Calculated properties

With AM05, we obtain for PdCrO4 [Cmmm] (spins parallel) a magnetization M of 0.23 Bohr magnetons per atom.
With DFT-LDA, we obtain for triclinic Pb4H6Cl10Si4 [P-1] (uniaxially strained by -1.2% along [100]) (remark: doubtful) a hole effective mass (harmonic mean over directions) of 4.635 m₀.